Calculated properties

| compound | space group | case | functional | remark | lowest Γ-point phonon frequency excluding acoustic modes (imaginary reported as negative) [cm⁻¹] |
|---|---|---|---|---|---|
| orthorhombic platinum indium phosphide (Pt2InP) | Pmn21 | - | PET-OMAD-S (machine-learned potential) | - | 19.48 |
| rhombohedral sodium lithium bismuth oxide (NaLi6BiO6) | R-3m | - | MACE-MPA-0 (machine-learned potential) | - | -102.1 |
| cubic Li-Ir-Cd compound Li2IrCd | F-43m | with the lattice vectors of Li2IrGa | GGA-PBEsol | - | 191.5 |
| trigonal Fe-Co-Cu compound FeCoCu | P3m1 | - | EAM (force field) | - | 88.34 |
| A15 Mo3Pt | Pm-3n | - | EAM (force field) | - | 90.66 |
| In2PAs | P3m1 | - | GGA-PBE | - | 35.63 |
| cubic lanthanum trihydride | - | +1% axial strain along [110] at fixed cross-section | GGA-PBE | doubtful | 215.1 |
| orthorhombic titanium zirconium oxide (TiZr2O6) | Immm | - | MACE-MPA-0 (machine-learned potential) | - | -141.8 |